Computed values

compound; space group; system; experiment; functional; remark; result
CS2; P42/mnm; at 4 GPa; -; r²SCAN+D3(BJ); doubtful; hole conductivity effective mass (directional harmonic mean) 0.654 mₑ
C5H5ClISb; P21/m, #11; -; -; DFT (LDA); -; hole conductivity effective mass (directional harmonic mean) 0.960 mₑ
CHCl3; P63, #173; at 3 GPa; -; TASK; doubtful; hole conductivity effective mass (directional harmonic mean) 3.293 mₑ
BSiSbN4; R3, #146; -; -; TM; -; hole conductivity effective mass (directional harmonic mean) 1.536 mₑ
ZnO; P3m1, #156; +2.4% uniaxial strain along [11-20]; unstrained ZnO (wurtzite, P63mc): hole mass = 0.59 m_e; mBJ; -; "hole conductivity effective mass (directional harmonic mean) 1.113 mₑ; median optical excitation energy 11.21 eV"
SrAu2GeS2Se2; P21212; P21212 order with 54% unlike pairs; -; DFT-r2SCAN; -; hole conductivity effective mass (directional harmonic mean) 0.659 mₑ
C6H12Te2; P-1; on the lattice of C6H12Se2; -; r²SCAN+D3(BJ); doubtful; hole conductivity effective mass (directional harmonic mean) 2.646 mₑ
MnCr2SnO6; R3; -; -; DFT-r2SCAN; doubtful; hole conductivity effective mass (directional harmonic mean) 3.649 mₑ